We ran HSE06 on r2SCAN geometries on an H on metal at interstitial H (charge -1) in non-crystalline In-Zn oxide of metal composition In:Zn = 1:5 (remark: such values missed their lab check, which had only other elements; a learned potential made the glass; some sites aren't minima in HSE06; some sites include a lasting rearrangement of the glass; most sites probably have a lower form) and found that its size of the quadrupole coupling C_Q of ²H (mean over 24 sites) is 0.060 MHz, its size of the quadrupole coupling C_Q of ²H (lowest of 24 sites) is 0.046 MHz, its size of the quadrupole coupling C_Q of ²H (highest of 24 sites) is 0.081 MHz, its scatter (1σ) of the size of the quadrupole coupling C_Q of ²H (over 24 sites) is 0.010 MHz, its size of the quadrupole coupling C_Q of ²H (mean over the 4 sites where it's bonded to 1 In and 1 Zn) is 0.060 MHz and its size of the quadrupole coupling C_Q of ²H (mean over the 12 sites where it's bonded to 2 Zn) is 0.060 MHz.

When Mo on Zr's site in monoclinic ZrO2 (P21/c) (charge 0, spin 1, about C1 symmetry, nucleus: Zr with 7 O at 2.05 to 2.28 Å, 3.43 Å from the atom with the most spin) is calculated with HSE06 (remark: hardly checked against measurements for such a metal; the isotropic part lacks core polarization), the axial ⁹¹Zr hyperfine coupling b (A∥ = a + 2b) is -0.43 MHz.

When a nickel atom occupying an aluminum lattice site in corundum (Al2O3) (charge -2, spin 1/2, about C1 symmetry, nucleus: Al with 6 O at 1.81 to 2.07 Å, 2.76 Å from the atom with the most spin) is calculated with HSE06 (remark: the isotropic part lacks core polarization), the isotropic ²⁷Al hyperfine coupling a is -1.75 MHz and the axial ²⁷Al hyperfine coupling b (A∥ = a + 2b) is 0.94 MHz.

When an O atom (bonded to 2 Ga and 1 Zn; 2.42 Å from the defect) at interstitial H (charge -1; as a hydroxyl; nearest metals Zn at 2.5 Å, Zn at 2.6 Å, Zn at 3.0 Å, Ga at 3.0 Å and Zn at 3.2 Å) in non-crystalline Ga-Zn oxide of metal composition Ga:Zn = 1:1 is calculated with LAK on r2SCAN geometries (remark: such values missed their lab check; a learned potential made the glass; metals trap two of the electrons), the quadrupole coupling C_Q of ¹⁷O is 4.22 MHz.

We ran r2SCAN molecular dynamics on one impact of a neutral 15 eV Ar atom on bare amorphous InGaZnO4 (incident along the normal, aimed at a point 0.1 Å from the middle of the widest gap between the top atoms, on a line that passes 1.13 Å from O 1.8 Å below the top and 1.83 Å from Zn 2.4 Å below the top, slab at 0 K, depths below the host's highest atom, negative above it) (remark: one trajectory, not a mean; a learned potential made the glass) and found that its distance from the projectile to its nearest atom (at 1.3 fs) is 3.33 Å, its distance from the projectile to its nearest atom (at 8.9 fs) is 2.73 Å, its distance from the projectile to its nearest atom (at 16.7 fs) is 2.18 Å, its distance from the projectile to its nearest atom (at 25.1 fs) is 1.90 Å, its distance from the projectile to its nearest atom (at 34.9 fs) is 2.26 Å and its distance from the projectile to its nearest atom (at 46.1 fs) is 2.02 Å.

We ran r2SCAN ΔSCF on a hydroxyl's O at interstitial H (charge +1) in a-In–Ga–Zn–O with cation ratio In:Ga:Zn = 1:1:4 (remark: a learned potential made the glass; most sites include a lasting rearrangement of the glass) and found that its scatter (1σ) of the core-level O 1s binding-energy shift (over 23 sites) is 0.48 eV.

We ran HSE06 on r2SCAN geometries on an O atom (bonded to 1 Ga and 3 Zn; 3.50 Å from the defect) at an O vacancy (charge 0; the missing O was bonded to 4 Zn; nearest metals Zn at 1.4 Å, Zn at 1.4 Å, Zn at 1.7 Å, Zn at 3.1 Å and Zn at 3.4 Å) in non-crystalline Ga-Zn oxide of metal composition Ga:Zn = 1:2 (remark: such values missed their lab check; a learned potential made the glass) and found that its quadrupole coupling C_Q of ¹⁷O is -3.39 MHz.

We ran r2SCAN on interstitial H in amorphous In-Hf oxide (In:Hf = 5:1) (155-atom sample no. 4, Fermi level at the conduction band minimum, against ½H2) (remark: a learned potential made the glass; the activation energy is too high, to judge by measurements on In-Ga-Zn oxides) and found that its lowest formation energy plus long-range migration barrier (charge +1) is 0.06 eV.

When a gold atom occupying a gallium lattice site in β-Ga2O3 (#12) (charge -1, spin 1/2, on the Ga site with 6 O at a mean 2.00 Å, about C1 symmetry, nucleus: Ga with 4 O at 1.80 to 1.86 Å, 3.37 Å from the atom with the most spin) is calculated with r2SCAN on HSE06 geometries, the quadrupole coupling eQVzz/h of ⁶⁹Ga is 20.1 MHz and the net spin on the atom (in its Voronoi cell) is 0.004 electrons.

We ran r2SCAN ΔSCF on r2SCAN+rVV10 geometries on an O atom (bonded to C and Hf, and to Ru of the surface; one of 3 alike) of intact adsorbed Hf(OtBu)4 on bare Ru(0001) (coverage 0.63 per nm²) (remark: its lab check passed, but had no case like this) and found that its core-level O 1s binding energy (from the Fermi level, calibrated to one measured line) is 530.89 eV.

We ran rev-vdW-DF2 on the CpHf(NMe2)3 + clean Ta(110) adsorption system (molecular adsorbate, areal density 0.81 nm⁻²) (remark: the same calculation in r2SCAN+rVV10 missed its lab check; partly dissociated, with a bond stretched by over 18%) and found that its adsorption energy (negative if bound) is -3.29 eV.

We ran r2SCAN+rVV10//rev-vdW-DF2 on SiH2Cl2* → SiHCl2* + H* on the Si-terminated NbSi2(10-12) surface with 7.8 CH3O/nm² preadsorbed (slab cell with a surface area of 1.53 nm²) (remark: the same calculation in rev-vdW-DF2 missed its lab check on clean surfaces' barriers; the surface itself rearranges; an adsorbed state may be short-lived; it may split as it lands; the saddle has no imaginary mode on a rigid slab; the layer rearranges into a higher form than its reference, and a lower one may exist) and found that its activation barrier from the adsorbed reactant is 1.50 eV.